Computed values

| Crystal | Symmetry | System | Functional | Remark | Result |
|---|---|---|---|---|---|
| AlMnAg₂S₄ | No. 82 | neutral silver vacancy (site 2 of 2), 32-atom supercell | PBEsol | - | spin polarisation near the Fermi level 98.09 %; total spin moment per cell 15 μ_B; largest atomic spin magnetic moment 3.434 μ_B |
| K2NiF4-type distrontium ruthenate | - | rhenium at the ruthenium position, 1 of 5 replaced | r2SCAN | - | spin polarisation near the Fermi level -83.06 % |
| Ag₂Au₆Mn | No. 12 | (100) facet, 8.6 Å thick | r2SCAN+rVV10 | doubtful | spin polarisation near the Fermi level 0.50 % |
| Pd₇Ca | No. 225 | cobalt at the palladium position (next to 12 Pd), 1 of 28 replaced | PBEsol | doubtful | spin polarisation near the Fermi level -14.81 %; total spin moment per cell 5.789 μ_B |
| CuNi₂ | No. 141 | (001) facet, 15.7 Å thick | PBEsol | doubtful | spin polarisation near the Fermi level -69.74 % |
| NdTe2 | P4/nmm | - | r2SCAN | - | spin polarisation near the Fermi level 72.86 %; largest atomic spin magnetic moment 2.909 μ_B |
| Zn₂PtCo | No. 225 | (110) facet, 6.2 Å thick | r2SCAN | doubtful | spin polarisation near the Fermi level -26.88 % |
| PbHgEu | No. 186 | (10-10) facet, 17.2 Å thick | HSE06 | - | spin polarisation near the Fermi level 33.68 %; largest atomic spin magnetic moment 7.056 μ_B |
| Fe₃Te₈ | No. 148 | nickel at the iron position, 1 of 9 replaced | r2SCAN | doubtful | spin polarisation near the Fermi level 13.89 % |
| L21 InCu₂Ce | - | (110) facet, 4.7 Å thick | PBEsol | - | spin polarisation near the Fermi level 76.10 %; largest atomic spin magnetic moment 0.824 μ_B |
| Ni₂PtCo | No. 119 | neutral nitrogen interstitial defect, 32-atom supercell | r2SCAN | - | spin polarisation near the Fermi level -65.60 %; largest atomic spin magnetic moment 2.101 μ_B |
| CdNi₄Yb | No. 216 | - | OFR2 | doubtful | spin polarisation near the Fermi level -15.47 % |
| Hf2Ti2VSe10 | - | As substituting for Se (next to 1 Hf and 2 Ti) in a sheet, 5% As | LDA | doubtful: the cells may differ in a second way, such as a distortion that only some of them made, so their differences needn't come from the stated change | spin polarisation near the Fermi level 5.36 %; total spin moment per cell 0.425 μ_B; largest atomic spin magnetic moment 0.360 μ_B |
| Cu₄NiCo₇ | No. 156 | - | r2SCAN | doubtful | spin polarisation near the Fermi level -56.17 % |
| Ni₂PtCo₂ | No. 139 | (110) facet, 3.6 Å thick | PBEsol | - | spin polarisation near the Fermi level -63.75 %; largest atomic spin magnetic moment 1.877 μ_B |
| Ti5Te4 | I4/m | Co substituting for Ti (12-fold site), 10% Co | r2SCAN | doubtful: the cells may differ in a second way, such as a distortion that only some of them made, so their differences needn't come from the stated change | spin polarisation near the Fermi level -1.93 %; total spin moment per cell 1.866 μ_B; largest atomic spin magnetic moment 1.804 μ_B |